DFT results

At the PBEsol level, cubic cesium lead bromide (ε_[111] = +1.6%, uniaxial) (remark: doubtful: the result may have an error that comes from the set-up or the analysis) shows an electron band mass of 0.19 m0.